When a (110) slab of AgInPdRh (F-43m) (9.0 Å film) is calculated with PBEsol, the DOS within ~0.2 eV of E_F is 0.417 states/eV per atom.